Simulation summary

TaHf₃N (No. 31) by r²SCAN -> reflectance at 450 nm 52 %, reflectance at 550 nm 54 %, reflectance at 633 nm 51 %, reflectance at 650 nm 51 %